Computed values

Formula  System  Method  Result
aqueous-phase [Zr(C6H5O3)(OH)(H2O)4]2+  pentagonal bipyramidal, singlet, ligand bound by 1 carbonyl O and 1 phenolic O; ligand, in any protonation state: maltolate  ωB97M-V/SMD//B3LYP-D4 with no outer waters  Wiberg bond order from Zr to the ligand's phenolic O 0.62; bond order (Wiberg) between Zr and the ligand carbonyl O 0.49; WBI of the Zr–O(hydroxide) bond 1.07; smallest WBI between Zr and a coordinated water molecule 0.32; WBI_max(Zr–OH₂) 0.37
[Zr(C9H6NO)(OH)3(H2O)] in aqueous solution  distorted octahedral, singlet, ligand bound by 1 phenolic O and 1 ring N; ligand, in any protonation state: 8-hydroxyquinolinate  ωB97M-V/SMD//B3LYP-D4 with no outer waters  Wiberg bond order from Zr to the ligand's phenolic O 0.56; Wiberg index of the bond between zirconium and the ligand's endocyclic nitrogen 0.30; min. Zr–O(hydroxo) Wiberg bond order (WBO) 0.82; maximum zirconium–hydroxide bond order (Wiberg) 0.87; Wiberg bond order between Zr and coordinated water 0.26